CsMgCl3 (P63/mmc, #194), (21-30) surface plane by r2SCAN+rVV10 => γ_surf 0.27 J/m2
PbBi4Te7 (P-3m1, #164), (10-11) surface plane by r2SCAN+rVV10 (remark: perhaps lowered by a distortion) => γ_surf 0.47 J/m2
Cs2WSe4 (Pnma, #62), (100) surface plane by r2SCAN+rVV10 => γ_surf 0.24 J/m2
C4N4Te (P212121, #19), (001) surface plane by r2SCAN+rVV10 => γ_surf 0.15 J/m2
LiCaCoF6 (P-31c), (10-12) surface, no spin by DFT-r2SCAN => γ_surf 0.79 J/m2
Ni4AlGe3 (Cm, #8), (010) surface plane, spin polarization neglected by DFT-r2SCAN => γ_surf 1.47 J/m2
Mn3C2 (R-3c), (10-14) surface by DFT-r2SCAN => γ_surf 2.07 J/m2
PbI2Cl2 (C2/c), (31-2) surface by r2SCAN+rVV10 (remark: perhaps lowered by a distortion) => γ_surf 0.14 J/m2
Th3Si4 (Immm, #71), (112) surface plane by DFT-r2SCAN => γ_surf 1.09 J/m2
Heusler ScAu2Al, (211) surface plane by DFT-r2SCAN => γ_surf 1.22 J/m2
wolframite-type ScTaO4, (110) surface plane by DFT-r2SCAN => γ_surf 1.35 J/m2
Y3Zr2N4 (P-3m1, #164), (0001) surface plane by DFT-r2SCAN => γ_surf 1.15 J/m2